At the HSE06@PBE level, ordered Ba0.5Sr0.5HfO3 [Fm-3m] (-2.4% biaxial strain parallel to (001)) shows a calculated direct band gap of 5.412 eV. At the GW (G₀W₀@PBE) level, BaO6PbZr2 [Cm] (remark: doubtful: the step to a band edge, which was taken from another method's bands, may not hold here) shows a calculated direct band gap of 5.095 eV. At the r²SCAN level, cubic perovskite barium metatitanate (-2.4% [110] uniaxial strain) shows a calculated direct band gap of 2.135 eV. As measured, unstrained BaTiO3 (Pm-3m) has a band gap of 3.41 eV (thermal gap from high-temperature equilibrium conductivity (above 600 C), conductivity minimum vs PO2). At the LDA level, dipotassium hexabromoplatinate [Fm-3m] (under 2 GPa pressure) shows a calculated direct band gap of 0.570 eV.